DFT results

β-gallium oxide [C2/m], O vacancy next to O-site S, on the O site with 3 Ga neighbours at a mean 1.91 Å and the O site with 4 Ga neighbours at a mean 2.01 Å, net spin 1 μB at charge +3 and 0 μB at charge +2 by r²SCAN + one-dimensional multiphonon theory with HSE06 coupling (remark: one charge is never the lowest (negative U); the same atoms are lower as another defect; the pair isn't bound at some charges; one charge would lose its carrier to a band; from an extrapolated curve; other routes probably dominate; such values missed their lab check badly, and real capture can be far faster) -> direct multiphonon capture cross-section at 300 K (electron capture at charge +3) 4e-22 cm²
bixbyite indium oxide [Ia3̄], F interstitial, net spin 1 μB at charge 0 and 0 μB at charge -1 by DD-r²SCAN + one-dimensional multiphonon theory with HSE06 coupling (remark: one vibration describes it poorly; the host also self-traps holes; from an extrapolated curve; near or past the s-wave limit, so it only shows fast capture; such values missed their lab check badly, and real capture can be far faster) -> direct multiphonon capture cross-section at 300 K (hole capture at charge -1) 2.5e-13 cm²
periclase (magnesium oxide), Mg-site Nb, net spin 2 μB at charge +1 and 3 μB at charge 0 by r²SCAN + one-dimensional multiphonon theory with HSE06 coupling (remark: the carrier changes its orbital on the way; other routes probably dominate; such values missed their lab check badly, and real capture can be far faster) -> direct multiphonon capture cross-section at 300 K (electron capture at charge +1) 2e-20 cm²
monoclinic zirconia [P2₁/c], Zr-site Pt, net spin 1 μB at charge -3 and 0 μB at charge -4, in a metastable form at charge -4 by HISS + one-dimensional multiphonon theory with HSE06 coupling (remark: one charge is never the lowest (negative U); it has rearranged away from the named sites; a lower electronic state was found; the repulsion is overstated; such values missed their lab check badly, and real capture can be far faster) -> direct multiphonon capture cross-section at 300 K (electron capture at charge -3) 1.5e-22 cm²
monoclinic hafnium oxide, Fe interstitial, net spin 2 μB at charge 0 and 1 μB at charge -1 by HSE06 + one-dimensional multiphonon theory (remark: such values missed their lab check badly, and real capture can be far faster) -> direct multiphonon capture cross-section at 300 K (electron capture at charge 0) 1.6e-16 cm², direct multiphonon capture cross-section at 150 K (electron capture at charge 0) 1.4e-16 cm², direct multiphonon capture cross-section at 450 K (electron capture at charge 0) 1.6e-16 cm², direct multiphonon capture coefficient at 300 K (electron capture at charge 0) 1.5e-09 cm³/s, activation energy of the capture cross-section near 300 K (electron capture at charge 0) 0.00 eV
wurtzite zinc oxide [P6₃mc], O-site As, net spin 1 μB at charge 0 and 0 μB at charge -1 by DD-r²SCAN + one-dimensional multiphonon theory with HSE06 coupling (remark: other routes probably dominate; such values missed their lab check badly, and real capture can be far faster) -> direct multiphonon capture cross-section at 300 K (electron capture at charge 0) 1.2e-17 cm²
silicon-I, F interstitial next to a substitutional Sn dopant, net spin 1 μB at charge 0 and 0 μB at charge -1, in a metastable form at charge 0 by DD-r²SCAN + one-dimensional multiphonon theory with HSE06 coupling (remark: one charge is never the lowest (negative U); from an extrapolated curve; near or past the s-wave limit, so it only shows fast capture; such values missed their lab check badly, and real capture can be far faster) -> direct multiphonon capture cross-section at 300 K (hole capture at charge -1) 1.7e-13 cm²
β-silicon nitride, O interstitial next to Si-site P, net spin 1 μB at charge 0 and 0 μB at charge -1 by r²SCAN + one-dimensional multiphonon theory with HSE06 coupling (remark: it has rearranged away from the named sites; from an extrapolated curve; other routes probably dominate; near or past the s-wave limit, so it only shows fast capture; such values missed their lab check badly, and real capture can be far faster) -> direct multiphonon capture cross-section at 300 K (hole capture at charge -1) 8.5e-14 cm²
rhombohedral LaAlO3 [R-3c], Sr on La's site, net spin 1 μB at charge 0 and 0 μB at charge -1 by DD-r²SCAN + one-dimensional multiphonon theory with HSE06 coupling (remark: from an extrapolated curve; other routes probably dominate; near or past the s-wave limit, so it only shows fast capture; such values missed their lab check badly, and real capture can be far faster) -> direct multiphonon capture cross-section at 300 K (hole capture at charge -1) 1.3e-13 cm²
tetragonal SrTiO3 [I4/mcm], Mo on Ti's site, net spin 0 μB at charge +2 and 1 μB at charge +1 by r²SCAN + one-dimensional multiphonon theory with HSE06 coupling (remark: depends on the cell's size; may include a distortion of the host itself; from an extrapolated curve; such values missed their lab check badly, and real capture can be far faster) -> direct multiphonon capture cross-section at 300 K (electron capture at charge +2) 3.6e-15 cm²
4H-SiC [P63mc], Mg on Si's site next to P on C's site, on the quasi-cubic site of C and the quasi-cubic site of Si, net spin 1 μB at charge 0 and 0 μB at charge -1 by HSE06 + one-dimensional multiphonon theory (remark: from an extrapolated curve; such values missed their lab check badly, and real capture can be far faster) -> direct multiphonon capture cross-section at 300 K (hole capture at charge -1) 1.3e-14 cm², direct multiphonon capture cross-section at 150 K (hole capture at charge -1) 2.1e-14 cm², direct multiphonon capture cross-section at 450 K (hole capture at charge -1) 1.2e-14 cm², direct multiphonon capture coefficient at 300 K (hole capture at charge -1) 1.2e-07 cm³/s, activation energy of the capture cross-section near 300 K (hole capture at charge -1) -0.01 eV
HZO [Pc], O-site C, on the O site with 2 Hf + 2 Zr neighbours at a mean 2.19 Å, and after taking an electron on the O site with 2 Hf + 2 Zr neighbours at a mean 2.19 Å, net spin 0 μB at charge +4 and 1 μB at charge +3, in a metastable form at charge +3 by HSE06 + one-dimensional multiphonon theory (remark: it has rearranged away from the named sites; from an extrapolated curve; near or past the s-wave limit, so it only shows fast capture; such values missed their lab check badly, and real capture can be far faster) -> direct multiphonon capture cross-section at 300 K (electron capture at charge +4) 1.4e-12 cm², direct multiphonon capture cross-section at 150 K (electron capture at charge +4) 2.7e-12 cm², direct multiphonon capture cross-section at 450 K (electron capture at charge +4) 8.8e-13 cm², direct multiphonon capture coefficient at 300 K (electron capture at charge +4) 1.2e-05 cm³/s, activation energy of the capture cross-section near 300 K (electron capture at charge +4) -0.03 eV
alpha-gallium nitride, N vacancy next to Ga-site Mn, net spin 4 μB at charge +3 and 3 μB at charge +2 by HISS + one-dimensional multiphonon theory with HSE06 coupling (remark: a lower electronic state was found; the repulsion is overstated; such values missed their lab check badly, and real capture can be far faster) -> direct multiphonon capture cross-section at 300 K (hole capture at charge +2) 5.9e-19 cm²
anatase TiO2 [I41/amd], vacancy of Ti, net spin 1 μB at charge -1 and 0 μB at charge -2, in a metastable form at charge -1 by HISS + one-dimensional multiphonon theory with HSE06 coupling (remark: one charge is never the lowest (negative U); such values missed their lab check badly, and real capture can be far faster) -> direct multiphonon capture cross-section at 300 K (electron capture at charge -1) 9.9e-15 cm²
wurtzite AlN [P63mc], Ca on Al's site next to a vacancy of Al, net spin 2 μB at charge +2 and 1 μB at charge +1 by r²SCAN + one-dimensional multiphonon theory with HSE06 coupling (remark: the same atoms are lower as another defect; such values missed their lab check badly, and real capture can be far faster) -> direct multiphonon capture cross-section at 300 K (hole capture at charge +1) 2e-19 cm²
zircon-type hafnium silicate, Hf-site Co, net spin 4 μB at charge -1 and 3 μB at charge -2 by HISS + one-dimensional multiphonon theory with HSE06 coupling (remark: a real capture probably passes through an excited state; from an extrapolated curve; other routes probably dominate; depends on where the coupling is taken; such values missed their lab check badly, and real capture can be far faster) -> direct multiphonon capture cross-section at 300 K (hole capture at charge -2) 1.6e-19 cm²
bixbyite yttrium oxide, O self-interstitial, net spin 1 μB at charge +1 and 0 μB at charge 0 by r²SCAN + one-dimensional multiphonon theory with HSE06 coupling (remark: the host also self-traps holes; from an extrapolated curve; such values missed their lab check badly, and real capture can be far faster) -> direct multiphonon capture cross-section at 300 K (hole capture at charge 0) 6.7e-18 cm²
rutile tin dioxide [P4₂/mnm], Sn-site Al, net spin 2 μB at charge +1 and 1 μB at charge 0 by DD-r²SCAN + one-dimensional multiphonon theory with HSE06 coupling (remark: from an extrapolated curve; such values missed their lab check badly, and real capture can be far faster) -> direct multiphonon capture cross-section at 300 K (hole capture at charge 0) 6.9e-15 cm²
alpha-quartz GeO2 [P3121], Mg on Ge's site, net spin 0 μB at charge 0 and 1 μB at charge -1, in a metastable form at charge -1 by HISS + one-dimensional multiphonon theory with HSE06 coupling (remark: it has rearranged away from the named sites; one vibration describes it poorly; such values missed their lab check badly, and real capture can be far faster) -> direct multiphonon capture cross-section at 300 K (electron capture at charge 0) 1.2e-21 cm²
bixbyite scandium oxide, Sc vacancy, on the Sc site with 6 O neighbours at a mean 2.12 Å, net spin 0 μB at charge -1 and 1 μB at charge -2, in a metastable form at charge -2 by r²SCAN + one-dimensional multiphonon theory with HSE06 coupling (remark: one charge is never the lowest (negative U); the carrier changes its orbital on the way; one vibration describes it poorly; from an extrapolated curve; such values missed their lab check badly, and real capture can be far faster) -> direct multiphonon capture cross-section at 300 K (electron capture at charge -1) 6.3e-20 cm²
InGaZnO4 [P2/m], Li on Zn's site next to Li on Zn's site, with its cations ordered, net spin 1 μB at charge +1 and 0 μB at charge 0 by HSE06 + one-dimensional multiphonon theory (remark: the carrier changes its orbital on the way; other routes probably dominate; such values missed their lab check badly, and real capture can be far faster) -> direct multiphonon capture cross-section at 300 K (electron capture at charge +1) 2e-20 cm², direct multiphonon capture cross-section at 150 K (electron capture at charge +1) 1.5e-21 cm², direct multiphonon capture cross-section at 450 K (electron capture at charge +1) 1.8e-19 cm², direct multiphonon capture coefficient at 300 K (electron capture at charge +1) 4.6e-13 cm³/s, activation energy of the capture cross-section near 300 K (electron capture at charge +1) 0.13 eV
orthorhombic disilicon dinitride oxide [Cmc2₁], O on the N site, net spin 1 μB at charge -2 and 0 μB at charge -3 by DD-r²SCAN + one-dimensional multiphonon theory with HSE06 coupling (remark: one charge is never the lowest (negative U); one vibration describes it poorly; the repulsion is overstated; such values missed their lab check badly, and real capture can be far faster) -> direct multiphonon capture cross-section at 300 K (electron capture at charge -2) 5.3e-23 cm²
zincblende gallium phosphide, P on the Ga site, net spin 0 μB at charge +2 and 1 μB at charge +1 by HISS + one-dimensional multiphonon theory with HSE06 coupling (remark: such values missed their lab check badly, and real capture can be far faster) -> direct multiphonon capture cross-section at 300 K (hole capture at charge +1) 8.2e-19 cm²
alpha-Al2O3 [R-3c], N on O's site next to a vacancy of O, net spin 1 μB at charge +2 and 0 μB at charge +1, in a metastable form at charge +2 by r²SCAN + one-dimensional multiphonon theory with HSE06 coupling (remark: such values missed their lab check badly, and real capture can be far faster) -> direct multiphonon capture cross-section at 300 K (hole capture at charge +1) 6.4e-18 cm²